DFT results

Compound & Space group & Case & Theory & Remark & Result \\
\hline
Zr$_{2}$TiS$_{4}$Se$_{2}$ & Cm & - & rVV10 & - & lattice constant a 19.03 Å; lattice constant b 3.670 Å; lattice constant c 5.916 Å; density 4.152 g/cm³; mean distance to the nearest neighbour 2.544 Å; β of the conventional cell 90.27 ° \\
Sr4PbSe5 & I4/m & (100) surface, 14.7 Å film & r²SCAN+rVV10 & - & calculated smallest direct gap 2.253 eV \\
Ti$_{5}$Pd (100) surface & Cmmm & 8.7 Å slab & DFT (r2SCAN) & - & mean distance to the nearest neighbour 2.672 Å; distance between the film's outermost nuclei 6.945 Å; shortest distance between two atoms 2.542 Å \\
Y$_{2}$Tl$_{2}$SSe$_{3}$ & P3m1 & neutral Y vacancy defect (VY) (next to 6 Se), cell size N$_{atoms}$ = 32 & DFT (r2SCAN) & - & mean outward shift of the defect site's first shell of neighbours 0.005 Å; largest shift of a host atom 0.855 Å \\
TaAs$_{2}$ (110) surface & I4/mmm & 9.6 Å slab & MS1 & - & work function 4.18 eV \\
FeCoGa & I4mm & neutral Ga-on-Co antisite (GaCo), cell size N$_{atoms}$ = 27 & hybrid DFT (HSE06) & - & density of states within about 0.4 eV of the Fermi level 0.297 states/eV per atom; spin polarisation near the Fermi level -31.65 %; net spin moment of the cell 37.9 μB; largest spin moment on one atom 3.005 μB \\
Ta$_{5}$B$_{2}$P & Fmmm & Sn replacing Ta (SnTa) (4-fold site), site fraction 1/20 & hybrid DFT (HSE06) & - & density of states within about 0.4 eV of the Fermi level 0.251 states/eV per atom \\
CsRbLi2Br4 & Amm2 & S substituting for Br (site 2 of 3), 1 in 16 & hybrid DFT (HSE06) & - & calculated widest gap near the Fermi level 2.907 eV; calculated gap between filled and empty levels 2.098 eV; net spin moment of the cell 1 μB; largest spin moment on one atom 0.677 μB \\
tungsten molybdenum rhenium selenide (WMo2ReSe8) & Pm & - & r²SCAN+D3(BJ) & - & volume 20.5 Å³/atom \\
BaPt$_{4}$Ge$_{12}$ & Im$\bar{3}$ & - & r²SCAN+SOC & - & density of states within about 0.4 eV of the Fermi level 0.474 states/eV per atom \\
CuIn$_{2}$AsTe$_{2}$ & I$\bar{4}$m2 & - & hybrid DFT (HSE06) & - & calculated widest gap near the Fermi level 0.574 eV; calculated gap between filled and empty levels 0.574 eV \\
Rh$_{2}$CuAl$_{3}$ & P4/mmm & - & OFR2 & doubtful: it includes the strain energy of another functional's geometry & formation energy -0.79 eV/atom \\